amorphous Ga-Zn oxide (Ga:Zn = 2:1), Ga atom (bonded to 4 O; 3.26 Å from the defect) at an O vacancy (charge +2; the missing O was bonded to 3 Ga; nearest metals Ga at 2.7 Å, Ga at 2.7 Å, Ga at 3.3 Å, Zn at 3.3 Å and Ga at 3.3 Å)
functional: HSE06 on r²SCAN geometries
remark: such values missed their lab check; a learned potential made the glass
gallium-71 quadrupolar coupling C_Q: -31.9 MHz

amorphous In-Ga-Zn oxide (In:Ga:Zn = 3:1:1), O vacancy holding one H (charge 0; as H on metal; the missing O was bonded to 1 In and 3 Zn; nearest metals Zn at 2.0 Å, Zn at 2.0 Å, In at 2.2 Å, Zn at 2.8 Å and In at 3.0 Å)
functional: r2SCAN
remark: not checked against measurements; a learned potential made the glass; it may ionize in a larger cell; this form is never the stable one in HSE06
overall ESR hyperfine broadening from In, Ga and H nuclei (standard deviation σ): 325.5 mT
standard deviation of the full EPR spectrum due to In, Ga and H hyperfine splittings excluding the largest-contributing nucleus: 228.1 mT
fractional spin participation ratio in a supercell of approximately 170 atoms: 0.060

A-type lanthanum(III) oxide, complex formed by an oxygen-site vacancy and a fluorine substitutional on oxygen, defect charge -2, electron spin 3/2, sites O (CN 6, ⟨O–La⟩ = 2.73 Å) and O (CN 4, ⟨O–La⟩ = 2.39 Å), point symmetry close to Cs
functional: HSE06
remark: the ground state is unsure
total fluorine spin population: 0.08 electrons
total lanthanum spin population: 1.89 electrons
total oxygen spin population: 1.03 electrons

NH-terminated TiN(111) (1 ML of NH on the sites of the next N layer), F atom (bonded to B; accepting an H bond from N; one of 3 alike) of intact adsorbed BF3, surface coverage 1.08 nm⁻²
functional: r²SCAN+rVV10
remark: an idealized termination
F–B bond length: 1.40 Å
H···A distance as acceptor A in N–H···A: 2.00 Å
z coordinate relative to the highest non-hydrogen atom of the slab without adsorbate: 2.2 Å

defect complex of an oxygen vacancy and an added sulfur atom near the a-SiO2/a-InGaZnO4 heterointerface, depth in a-SiO2 = 1.6 Å, relative to interface 1
functional: TASK
remark: one site in one model; a metastable level in HSE06; the same calculation in HSE06 missed its lab check
(+2/+1) charge transition level above the VBM of amorphous InGaZnO4: 0.11 eV

4H-SiC [P63mc], B on C's site next to Mg on Si's site, on the quasi-cubic site of C and the quasi-cubic site of Si, net spin 1 μB at charge -2 and 0 μB at charge -3
functional: DD-r²SCAN
remark: the pair isn't bound at some charges
mass-weighted displacement ΔQ between charge states -2 and -3: 0.72 amu^½ Å
max. atomic displacement, -2/-3: 0.06 Å

outdiffusion of nitrogen at the IrSi(011) surface with Si termination, axes b < a < c, the most weakly bound atom of an adsorbed layer of 5.1 N atoms/nm² (4 per cell), with the others left on the surface, from its most stable site 2.15 to 4.3 Å deep to that up to 2.15 Å deep
functional: r²SCAN+rVV10 + harmonic transition-state theory on rescaled rev-vdW-DF2 geometries and vibrations
remark: not checked against measurements; the layer reconstructs the surface, and other reconstructions may be lower; a whole plane shifted sideways, so it may depend on the slab's size
decadic logarithm of the 200 °C rate coefficient in s⁻¹: -9.0
decadic logarithm of the 300 °C rate coefficient in s⁻¹: -5.1
decadic logarithm of the 400 °C rate coefficient in s⁻¹: -2.4

Si(100)-(2×1) surface with all dimers doubly occupied by H (one per dimer atom), one impact of a neutral 50 eV Ar atom, incident at 75° from the normal, on a line that passes 1.61 Å from H 1.4 Å above the top and 0.75 Å from H 1.4 Å above the top, slab at 0 K
functional: r2SCAN
remark: not checked against measurements; one trajectory, not a mean
E(relaxed slab) + E(departed species at rest) − E(initial slab) − E(free projectile): 2.81 eV